First-principles data

Formula; Case; Method; Remark; ¹⁷O quadrupole coupling constant (C_Q) [MHz]
amorphous InGaZnO4 with a low mass density of 5.53 g cm⁻³; O atom (bonded to 1 Ga and 2 Zn at 1.78 to 1.95 Å), quenched sample no. 8, free of defects; r²SCAN with semicore states; "such values missed their lab check; a learned potential made the glass"; 5.18